Calculated properties

crystal, case, functional, remark, result
V_O defect in amorphous InGaZnO4 generated with a cooling rate of 3 K/ps, 168-atom model no. 1, HSE06 (relaxed in HSE06), a learned potential made the glass; not checked against measurements; the highest saddle's energy is only estimated, long-range migration barrier from the deepest site (charge +2) 1.54 eV
β-Si3N4, "(C_N–C_Si) defect complex, charge state +2, total spin 1/2, N site with CN = 3 (avg. N–Si 1.73 Å), point group ≈ Cs", HSE06 hybrid DFT, -, net spin on all the C atoms 0.76 electrons; net spin on all the N atoms 0.18 electrons; net spin on all the Si atoms 0.05 electrons
first intermediate in the aqueous cleavage of the Si-Si bond of SiH2(OH)-Si(SiH3)(GeH3)2 (a cluster model of SiGe) by F⁻, "3 further explicit waters, etchant at 1 mol/L, associative path; at this point: adduct", B3LYP-D4/C-PCM, -, Si-Si distance (bond to the leaving group) 2.375 Å; Si-F distance (new bond) 1.843 Å; angle between the new bond and the bond to the leaving group 88 degrees
"fluorinated wurtzite ZnO(10-10), with 11.9 F per nm²", "surface Zn atom (bonded to 3 O and F, and to O of the adsorbate; 2.5 Å below the adsorbate-free surface's top heavy atom) beside reacted HCOOH (split into CHO2 (on Zn) and H (on O)), areal coverage of 0.75 per square nanometer", HSE06 ΔSCF on r2SCAN+rVV10 geometries, "its lab check passed, but had no case like this; the surface is metastable, as it has a lower form; its calibration, in a metal, may not carry over; other products may be lower", "core-level Zn 2p3/2 binding energy (from the vacuum level of the adsorbate-free surface, calibrated to one measured line) 1028.64 eV"
non-defect O atom near the interface of a-InGaZn4O7 with an a-HfO2 overlayer, "2.9 Å into the amorphous InGaZn4O7 from interface 2, total charge +1, reaction: O-H → H on another O, sought towards the channel's middle", HISS, one path at one site in one model; the reactants have a lower arrangement; not checked against measurements, forward barrier 0.45 eV; reaction energy (final less initial state) 0.29 eV
bare rutile TiO2(110), "N atom (in C6H18HfN3; bonded to 2 C and Hf; N-C 1.45 Å, N-Hf 2.04 Å) of the adsorbed product of the step Hf(NMe2)4 → Hf(NMe2)3* + NMe2*, coverage 0.87 per nm²", PBEsol ΔSCF on r2SCAN+rVV10 geometries, not checked against measurements; the product may have lower forms, core-level N 1s binding-energy shift (relative to N bonded to 2 C and Hf in gaseous Hf(NMe2)4) 0.41 eV
polar o-phase of ZrO2 (Pca2₁), "(001) film, in-plane biaxial strain 0%, best (lowest) unconstrained path found for reversing P in 32 f.u.", r2SCAN+rVV10, not checked against measurements, switching barrier 33.6 meV per formula unit
the reaction AlH2F* → AlH2* + F* on Ru(0001), -, r2SCAN+rVV10//rev-vdW-DF2, this method puts whole depositions too far uphill, reaction energy (each species adsorbed separately) 1.90 eV